Simulation summary

Q: What does DFT (r2SCAN) give for Mo2TaVSe8 (Pmm2) (remark: doubtful: it includes the strain energy of another functional's geometry)?
A: The formation enthalpy is -0.78 eV/atom.